Ag3PSe4 (P-43m)
functional: SG4
bulk modulus B_0: 56 GPa

Pd5Li2Sb (I4/mmm)
functional: vdW-DF-cx
density of electronic states g(E) within roughly 0.2 eV on either side of the Fermi level: 0.415 states/eV per atom

Cd7STe6 (I-4m2)
functional: Stillinger-Weber (force field)
remark: without LO-TO splitting
highest Γ-point phonon frequency: 351 1/cm

PbCd6S3Se4 (R3m)
functional: PET-OMAD-S (machine-learned potential)
lowest Γ-point phonon frequency excluding acoustic modes (imaginary reported as negative): 30.58 1/cm

AuAlSe2 (I-42d)
functional: HSE12
theoretical band gap: 1.42 eV

KNaNb2O6 (Cm)
functional: r²SCAN
theoretical smallest valence-to-conduction band gap at the same k-point: 2.871 eV

Fe2MnSiGe (Pmm2)
functional: HSEsol
theoretical band gap: 0.00 eV

LaHI2 (R3m)
functional: PBEsol
theoretical smallest valence-to-conduction band gap at the same k-point: 2.767 eV

γ-Nb4N3 (I4/mmm)
functional: PET-MAD-S 1.6 (machine-learned potential)
V/N: 12.0 A^3/atom

ordered In0.5Al0.5Ag3 (P4/mmm)
functional: PBEsol
bulk modulus B_0: 111 GPa

CaOF (C2/m), +3.6% biaxial strain in the (001) plane
functional: HSE06
V/N: 13.7 A^3/atom

GaAl3BP5 (Cm), +2% uniaxial strain along [001], other dimensions held
functional: HSE06
theoretical band gap: 1.83 eV